First-principles data

formula; space group; system; theory; remark; result
cleavage of SiH₃Cl* into SiH₃* + Cl* on a CoSi₂(111) slab terminated by Si and pre-covered by 0.7 iPr-dad per nm²; -; 1.49 nm² cell, iPr-dad: 1,4-diisopropyl-1,4-diazabutadiene; harmonic transition-state theory on rev-vdW-DF2; this method missed its lab check on clean surfaces' barriers; "log10 of the forward rate constant in s⁻¹ at 200 °C 3.3; log10 of the forward rate constant in s⁻¹ at 300 °C 4.7; log10 of the forward rate constant in s⁻¹ at 400 °C 5.7; lg(k_rev/s⁻¹) at 300 °C, site-normalised, unit coverages -2.0; common logarithm of the reaction probability per surface collision from the gas phase at 300 °C, layer blocking not included -7.2"
the reaction CHCCH(O)CHCCH* + O* → CHCCHCH(O)CC* + OH* on Rh(100); -; -; harmonic transition-state theory on optB88-vdW//rev-vdW-DF2; the same calculation in rev-vdW-DF2 missed its lab check on barriers; "log10 of the forward rate constant in site⁻¹ s⁻¹ at 200 °C and unit coverages -2.4; log10 of the forward rate constant in site⁻¹ s⁻¹ at 300 °C and unit coverages 0.2; log10 of the forward rate constant in site⁻¹ s⁻¹ at 400 °C and unit coverages 2.1; lg(k_rev/s⁻¹) at 300 °C, site-normalised, unit coverages 2.4"
a-In-Zn-O (cation ratio In:Zn = 5:1); -; O atom (neighbours In at 2.10 Å (which has 5 O), In at 2.13 Å (6 O), Zn at 2.14 Å (5 O), In at 2.18 Å (5 O)), non-defective cell, melt-quench realization 7; r2SCAN ΔSCF; "not checked against measurements; a learned potential made the glass"; O 1s chemical shift in binding energy, referenced to the average of all O sites in the defect-free film -0.44 eV
rutile germanium dioxide; -; K interstitial defect; r2SCAN with HSE06 band edges; a lower state may be missing; "q_max (stable charge states) 1 e; lower end of the stable charge-state range 0.00 e"
wurtzite aluminum nitride; P6₃mc; complex of Ca incorporated on the Al sublattice and C incorporated on the N sublattice, charge +1, spin 1/2, about Cs symmetry, nucleus: Al with 4 N at 1.85 to 1.91 Å, 1.91 Å from the atom with the most spin, mean of 2 alike; r2SCAN on HSE06 geometries; this charge is never the stable one; integrated spin magnetization in the atom's Voronoi volume -0.006 electrons
HZO; Pc; complex of Y incorporated on the Zr sublattice and N incorporated on the O sublattice, polar orthorhombic phase, Hf and Zr in alternate (001) planes, charge +3, spin 1/2, on the O site with 1 Hf and 2 Zr at a mean 2.11 Å, about C1 symmetry, nucleus: Zr with 7 O at 2.07 to 2.36 Å, 3.2 Å from the atom with the most spin; r2SCAN on HSE06 geometries; "the isotropic part lacks core polarization; in a test radical the isotropic part was over 25% off the all-electron value"; Zr-91 spin-dipolar hyperfine constant A_dip (A∥ = A_iso + 2A_dip) -3.05 MHz
NiCl₂* + Si* -> NiCl* + SiCl* on Ni (111); -; -; harmonic transition-state theory on r2SCAN+rVV10//rev-vdW-DF2; "the same calculation in rev-vdW-DF2 missed its lab check on barriers; the saddle is only one stage's, and another may be higher; a lower minimum lies just before the saddle; DFT didn't follow the whole path"; "log10 of the forward rate constant in site⁻¹ s⁻¹ at 200 °C and unit coverages 10.4; log10 of the forward rate constant in site⁻¹ s⁻¹ at 300 °C and unit coverages 10.8; log10 of the forward rate constant in site⁻¹ s⁻¹ at 400 °C and unit coverages 11.1"
Si–Si bond cleavage by water in the Si cluster model SiF₃-SiH₂OH in the aqueous phase; -; pure water, 3 explicit water molecules added, via the associative pathway; LC-ωPBE-D3(BJ)/SMD//B3LYP-D4; this method missed its lab check; "complexation free energy at 25 °C (reactant complex minus separated reactants) 17.2 kJ mol⁻¹; Gibbs energy of activation for TS1 measured from the separated reactants (Si-O formation and H transfer, 25 °C) 32.7 kJ mol⁻¹; G(first intermediate, adduct) − G(separated reactants) at 25 °C 5.2 kJ mol⁻¹; relative Gibbs energy of TS2 (Si-Si cleavage, 25 °C, separated reactants = 0) 106.5 kJ mol⁻¹; second-intermediate free energy referenced to the free reactants (bond broken, entering group bonded to the centre, 25 °C) 81.7 kJ mol⁻¹; Gibbs energy ΔG of transition state 3 (involving 2 hydrogen transfers) at 25 °C referenced to the reactants at infinite separation 105.9 kJ mol⁻¹"
Mg-substituted 4H-SiC (P63mc, 2.78% of C atoms replaced, dopant density 1.3×10²¹ cm⁻³); -; periodic array of neutral dopants, site beside 4 Si (quasi-cubic), at the undoped r2SCAN lattice, site symmetry 1, no spin-orbit coupling; TASK on r2SCAN geometries; "not checked against measurements; another form is close in energy, and other methods may prefer it"; "calculated band center of the lowest impurity band in the band gap, measured from the valence band maximum 1.60 eV; calculated bottom of the lowest impurity band in the gap, above the valence band edge 1.36 eV; calculated upper edge of the lowest in-gap impurity band above the VBM 1.78 eV; percent occupancy of the lowest impurity band in the forbidden gap 100 %; fraction on Mg of the lowest impurity band in the gap 5 %; Mg-neighbor share of the lowest in-gap impurity band 42 %"
nickel monoaluminide; Pm-3m; silicon atoms randomly occupying aluminum lattice sites, defect-to-lattice-site ratio 25.0:100, corresponding to 50% of the aluminum positions; LDA on PBEsol geometries; -; Fermi-level DOS per atom 0.26 states/(eV atom)
low-cristobalite SiO₂(101) (single-silanol coverage: 4.9 nm⁻²); -; band of the C-H stretch of CH bonded to two C and Ru (5 modes per cell) at the reacting site before the step O-Ru(C5H5)(CO)2* + H2O → O-Ru(OH)(CO)2* + CpH (earlier: RuCpEt(CO)2 binds at O-H and loses Et as C2H6), A_cell = 1.6 nm²; DFT-PBEsol; not checked against measurements; integrated IR absorption intensity per cell, polarised along the surface normal 10 km/mol
β-Si3N4; P63/m; Re on Si's site, charge +1, spin 1, about Cs symmetry, nucleus: Si with 4 N at 1.72 to 1.74 Å, 3.09 Å from the atom with the most spin, mean of 2 alike; PBEsol on HSE06 geometries; -; integrated spin magnetization in the atom's Voronoi volume 0.018 electrons